DFT results

solid In(iPr-guan)2(NMe2), molecular solid, P21/c, 4 f.u. per primitive cell, assumed isostructural with the gallium analogue by rev-vdW-DF2 → mean In-N bond length 2.231 angstrom, nearest H–H distance between neighbouring molecules 2.19 angstrom, shortest intermolecular d(C···H) 2.88 angstrom, nearest C–C distance between neighbouring molecules 3.58 angstrom
solid In(C14H26N3)(Me)2 (C14H26N3 has SMILES CC(C)(C)NCc1ccc(CNC(C)(C)C)[n-]1), molecular solid, P1̄, 2 f.u. per primitive cell, assumed isostructural with the aluminum analogue by rev-vdW-DF2 (remark: the real compound may be bridged, and far less volatile) → mean In-N bond length 2.386 angstrom, mean In-C bond length 2.182 angstrom, shortest intermolecular d(C···H) 2.39 angstrom, nearest H–H distance between neighbouring molecules 2.19 angstrom, nearest C–C distance between neighbouring molecules 3.47 angstrom, shortest intermolecular d(In···C) 4.36 angstrom